Crystal & Case & Method & Remark & Result \\
\hline
OH* → H* + O* on Mo(321) & - & optB88-vdW//rev-vdW-DF2 & not checked against measurements & reaction energy relative to isolated adsorbed species, without coadsorbate interactions -0.78 eV \\
reaction Ru(cymene)* + O* → Ru* + cyclo[C(CH(CH3)2)CHCHC(CH3)(O)CHCH]* on Ru(10-11) & cymene: p-cymene & RPBE//rev-vdW-DF2 & this method puts whole depositions too far uphill & reaction energy relative to isolated adsorbed species, without coadsorbate interactions 1.51 eV \\
a-SiO₂ slab with 4.1 surface OH per nm² & reaction [C2H3O2]* + Ti(NMe2)4 → NMe2* + [C2H3O2]Ti(NMe2)3 (Ti(NMe2)4 = tetrakis(dimethylamido)titanium) at a full inhibitor layer of acetic acid (bound by AcOH + OH* → C2H3O2* + H2O; 3.4 per nm²), less one molecule per cell,, 1.45 nm² cell & optB88-vdW//r²SCAN+rVV10 & not checked against measurements; one patch of a glass that a learned potential made; the separated products may be too high; the slab has a lower form & net reaction energy with reactants and products at infinite separation -0.41 eV \\
the reaction Al(CH3)3Cl* → Al(CH3)2Cl* + CH3* on Al-terminated Al3Ta(110) & - & r²SCAN+rVV10//rev-vdW-DF2 & this method puts whole depositions too far uphill & reaction energy relative to isolated adsorbed species, without coadsorbate interactions -0.75 eV \\
amorphous Al2O3 with 7.2 F per nm² & reaction F* + MoOCl4 → Cl* + MoOFCl3, 1.11 nm² cell & rev-vdW-DF2//r²SCAN+rVV10 & not checked against measurements; one patch of a glass that a learned potential made; the slab has a lower form & ΔE_rxn (separated reactants → adsorbed products) -0.15 eV; net reaction energy with reactants and products at infinite separation 0.14 eV; reaction energy for desorption of the gaseous product 0.29 eV \\
reaction PtCl₂(CO)* → PtCl₂* + CO* on Si-terminated PtSi(011) (axes b < a < c) & - & rev-vdW-DF2 & this method puts whole depositions too far uphill & reaction energy relative to isolated adsorbed species, without coadsorbate interactions 0.44 eV \\
Ta(CH₃)₂Cl* dissociation to Ta(CH₃)Cl* + CH₃* on TaSi₂(101̄2)-Si & - & RPBE//rev-vdW-DF2 & this method puts whole depositions too far uphill; the surface itself rearranges & reaction energy relative to isolated adsorbed species, without coadsorbate interactions -0.69 eV \\
*WOF₂ → *WF₂ + *O over W(110) & - & rev-vdW-DF2 & this method puts whole depositions too far uphill & reaction energy relative to isolated adsorbed species, without coadsorbate interactions -0.64 eV \\
unmodified β-Si₃N₄(0001) surface & etch step *NH2 + *NH → *N + NH3(g) (NH3 forming from NH2 and a neighbouring NH; once the site has reacted with 3 HCl), 1.50 nm² cell & rev-vdW-DF2//r²SCAN+rVV10 & not checked against measurements; the initial surface may have a lower form; the surface is metastable, as it has a lower form & energy change of reaction through to fully separated products 1.55 eV; E_rxn to the adsorbed product state -0.29 eV \\
the reaction CH3CC* → CH2CC* + H* on Al-terminated θ-CuAl2(001) & - & rev-vdW-DF2 & not checked against measurements; the surface itself rearranges & reaction energy relative to isolated adsorbed species, without coadsorbate interactions 0.04 eV \\
a-HfO₂ slab with 6.7 surface OH per nm² & reaction O-H* + Hf(MeCp)2Me(OMe) → O-Hf(MeCp)2Me* + MeOH (Hf(MeCp)2Me(OMe) = methoxo(methyl)bis(methylcyclopentadienyl)hafnium), 1.19 nm² cell & rev-vdW-DF2//r²SCAN+rVV10 & not checked against measurements; one patch of a glass that a learned potential made & ΔE_rxn (separated reactants → adsorbed products) -0.58 eV; net reaction energy with reactants and products at infinite separation 0.01 eV; overall energy change from isolated reactants to isolated products (with annealing of the surface) -0.58 eV; reaction energy for desorption of the gaseous product 0.59 eV \\
*CH₃C(CH₂)NC(CH₃)NC(CH₂)CH₂ → *CH₃C(CH)NC(CH₃)NC(CH₂)CH₂ + *H over Cu(111) & - & rev-vdW-DF2 & not checked against measurements & reaction energy relative to isolated adsorbed species, without coadsorbate interactions 0.39 eV \\